Calculated properties

According to SevenNet-l3i5 (machine-learned potential), HfNbSi₂O₈ (P2, No. 3) has an arithmetic mean of the Voigt and Reuss shear moduli of 51.16 GPa, a Hill-averaged Young's modulus of 140.7 GPa, a VRH Poisson's ratio of 0.375, an isotropic aggregate VP of 6.713 km s⁻¹, a shear sound speed (polycrystalline) of 2.998 km s⁻¹ and a Debye temperature (elastic) of 451.8 K.
At the revTPSS level, zincblende SnGe shows an arithmetic mean of the Voigt and Reuss shear moduli of 29.62 GPa, a Hill-averaged Young's modulus of 74.58 GPa, a C11 of 80.17 GPa, a C12 of 37.26 GPa and a C44 of 36.77 GPa.
At the PET-OMat-S (machine-learned potential) level, CrNbN₂ (Imma, No. 74) shows an arithmetic mean of the Voigt and Reuss shear moduli of 90.78 GPa, a Hill-averaged Young's modulus of 244.1 GPa, a frequency of the highest optical mode at Γ in the computed cell of 590.3 cm^-1, a ΔE relative to the P4/mmm configuration of -12.59 meV per atom, a VRH Poisson's ratio of 0.345 and an isotropic aggregate VP of 7.301 km s⁻¹.
At the GGA-PBEsol level, carbon (Fd3̄m, No. 227) shows an arithmetic mean of the Voigt and Reuss shear moduli of 525.1 GPa, a Hill-averaged Young's modulus of 1135 GPa, a C11 of 1066 GPa, a C12 of 143.0 GPa and a C44 of 572.2 GPa. When it is measured, the shear modulus is 535 GPa (diamond, isotropic average), the Young's modulus is 1200 GPa (diamond, 298 K), the C11 is 1076 GPa (diamond, single crystal, 293 K, ultrasonic), the C12 is 124 GPa (cubic, single crystal) and the C44 is 576 GPa (diamond, single crystal, 298 K, adiabatic).
According to PET-OMat-S (machine-learned potential), Rh₃Ge (Pm3̄m, No. 221) has an arithmetic mean of the Voigt and Reuss shear moduli of 77.49 GPa, a Hill-averaged Young's modulus of 206.9 GPa, a C11 of 271.4 GPa, a C12 of 177.7 GPa, a C44 of 108.6 GPa and a VRH Poisson's ratio of 0.335.
At the MACE-MPA-0 (machine-learned potential) level, K2ClBr (P4/mmm) shows an arithmetic mean of the Voigt and Reuss shear moduli of 7.70 GPa, a Hill-averaged Young's modulus of 19.92 GPa, a C11 of 43.91 GPa, a C12 of 1.88 GPa, a C13 of 2.30 GPa and a C33 of 44.28 GPa.
At the SevenNet-0 (machine-learned potential) level, InScSe₃ (P6₃/mmc, No. 194) shows an arithmetic mean of the Voigt and Reuss shear moduli of 7.73 GPa, a Hill-averaged Young's modulus of 22.14 GPa, a C11 of 67.68 GPa, a C12 of 65.99 GPa, a C13 of 33.16 GPa and a C33 of 94.76 GPa.
At the SevenNet-l3i5 (machine-learned potential) level, ScY₂AlO₆ (R3, No. 146) shows an arithmetic mean of the Voigt and Reuss shear moduli of 66.07 GPa, a Hill-averaged Young's modulus of 174.3 GPa, a C11 of 276.0 GPa, a C12 of 142.1 GPa, a C13 of 101.3 GPa and a C33 of 223.5 GPa.
According to GGA-PBE, vacancy-ordered double perovskite cesium hafnium iodide has an arithmetic mean of the Voigt and Reuss shear moduli of 3.63 GPa, a Hill-averaged Young's modulus of 9.26 GPa, a C11 of 10.38 GPa, a C12 of 5.10 GPa and a C44 of 4.50 GPa.
According to MACE-MPA-0 (machine-learned potential), SiGe (P63/mmc) has an arithmetic mean of the Voigt and Reuss shear moduli of 21.51 GPa, a Hill-averaged Young's modulus of 58.99 GPa and an energy relative to the P3m1 phase of 334.4 meV per atom.
At the GGA-PBEsol level, spinel MgRh2O4 (Fd-3m) shows an arithmetic mean of the Voigt and Reuss shear moduli of 50.49 GPa, a Hill-averaged Young's modulus of 138.9 GPa, a C11 of 237.3 GPa, a C12 of 161.3 GPa and a C44 of 61.05 GPa.
At the PET-MAD-S 1.6 (machine-learned potential) level, 8H-silicon carbide (P6₃mc, No. 186) (started as P63mc) shows an arithmetic mean of the Voigt and Reuss shear moduli of 172.0 GPa, a Hill-averaged Young's modulus of 403.2 GPa, a C11 of 452.9 GPa, a C12 of 108.3 GPa, a C13 of 53.79 GPa and a C33 of 507.7 GPa. Experimentally, SiC (phase not stated) has a shear modulus of 169 GPa (296 K, listed among synthetic fibers) and a Young's modulus of 400 GPa (fibre).